DFT results

Al1 Ge1 Sc1 in P4/nmm, (100)-oriented surface, 3.9 Å thick layer by PBEsol → electronic density of states near the Fermi level (within about 0.2 eV) 0.822 states/eV per atom
Mo1 Si1 Zr1 in Pnma, (010)-oriented surface, 5.2 Å thick layer by PBEsol → electronic density of states near the Fermi level (within about 0.2 eV) 0.998 states/eV per atom
ordered In0.6Ga0.4Te in I4/mmm, (110)-oriented surface, 6.1 Å thick layer by r²SCAN (remark: doubtful: the k-mesh, or the interpolation on it, may be too coarse) → electronic density of states near the Fermi level (within about 0.2 eV) 0.347 states/eV per atom
Co1 Ga2 in I4/mmm, (100)-oriented surface, 7.9 Å thick layer by HSE06 → electronic density of states near the Fermi level (within about 0.2 eV) 0.487 states/eV per atom
Hf2 Mn1 Rh1 in P4/mmm, (110)-oriented surface, 4.5 Å thick layer by PBEsol+SOC → electronic density of states near the Fermi level (within about 0.2 eV) 1.038 states/eV per atom, largest atomic spin magnetic moment 2.085 Bohr magnetons, maximum on-site orbital magnetic moment (absolute value) 0.016 Bohr magnetons
Ca1 Ga1 Pd1 Zn1 in R3m by r²SCAN → electronic density of states near the Fermi level (within about 0.2 eV) 0.469 states/eV per atom, mean Fermi speed 5.984 10⁵ m/s
In1 Ni1 O3 in Pnma, (100)-oriented surface, 10.6 Å thick layer by r²SCAN+rVV10 → electronic density of states near the Fermi level (within about 0.2 eV) 0.162 states/eV per atom, DOS spin polarization near EF 98.52 %, largest atomic spin magnetic moment 0.980 Bohr magnetons
BaMg2Si2 in I4/mmm, (100) surface, 11.5 Å film by HSE06 (remark: doubtful) → electronic density of states near the Fermi level (within about 0.2 eV) 0.237 states/eV per atom
C2 Ga1 Mn4 Zn1 in P-6m2 by HSE06 → electronic density of states near the Fermi level (within about 0.2 eV) 0.207 states/eV per atom, DOS spin polarization near EF -1.70 %, largest atomic spin magnetic moment 2.801 Bohr magnetons
Cu2 Li1 P2 Y1 in P-3m1, (10-10)-oriented surface, 10.2 Å thick layer by optB88-vdW → electronic density of states near the Fermi level (within about 0.2 eV) 0.119 states/eV per atom
silver (Ag) by HSE06 → electronic density of states near the Fermi level (within about 0.2 eV) 0.232 states/eV per atom, mean Fermi speed 16.24 10⁵ m/s
HfAgZn in P4/nmm, (001) surface, 10.7 Å film by LDA → electronic density of states near the Fermi level (within about 0.2 eV) 1.199 states/eV per atom
V4 W1 in R-3m, (11-20)-oriented surface, 8.5 Å thick layer by r²SCAN → electronic density of states near the Fermi level (within about 0.2 eV) 1.234 states/eV per atom
Ni1 Pt2 Ru3 in P3m1, (11-20)-oriented surface, 8.1 Å thick layer by PBEsol → electronic density of states near the Fermi level (within about 0.2 eV) 1.513 states/eV per atom
As5 Cu4 U2 in I4/mmm, (101)-oriented surface, 3.9 Å thick layer by r²SCAN → electronic density of states near the Fermi level (within about 0.2 eV) 0.623 states/eV per atom, DOS spin polarization near EF 30.09 %, largest atomic spin magnetic moment 1.855 Bohr magnetons
Ag1 Ir1 Mo1 W1 in Pmm2 by v2-sregTM → electronic density of states near the Fermi level (within about 0.2 eV) 0.773 states/eV per atom
La2 Rh3 Zn1 in P63/mmc, (10-10)-oriented surface, 14.5 Å thick layer by r²SCAN+SOC → electronic density of states near the Fermi level (within about 0.2 eV) 0.646 states/eV per atom
CaScCu2Ga2 in P-3m1, (11-20) surface, 6.4 Å film by r²SCAN → electronic density of states near the Fermi level (within about 0.2 eV) 0.724 states/eV per atom
MoCuAl4 in P4/mmm, (101) surface, 6.7 Å film by r²SCAN+SOC (remark: doubtful: the cells may differ in a second way, such as a distortion that only some of them made, so their differences needn't come from the stated change) → electronic density of states near the Fermi level (within about 0.2 eV) 0.514 states/eV per atom
Ir1 Pt1 Si1 in F-43m, (110)-oriented surface, 6.0 Å thick layer by PBEsol (remark: doubtful) → electronic density of states near the Fermi level (within about 0.2 eV) 0.655 states/eV per atom
Hf2CN in P4/nmm, (100) surface, 6.4 Å film by HSE03+SOC → electronic density of states near the Fermi level (within about 0.2 eV) 0.426 states/eV per atom
Ge1 Sb1 V1 in P4/nmm by LDA → electronic density of states near the Fermi level (within about 0.2 eV) 0.344 states/eV per atom
Hf3 S1 Se2 Te3 in R3, sheet, 2L by BEEF-vdW → electronic density of states near the Fermi level (within about 0.2 eV) 0.181 states/eV per atom
SrInP in Pnma, (100) surface, 11.1 Å film by SCAN+rVV10 → electronic density of states near the Fermi level (within about 0.2 eV) 0.388 states/eV per atom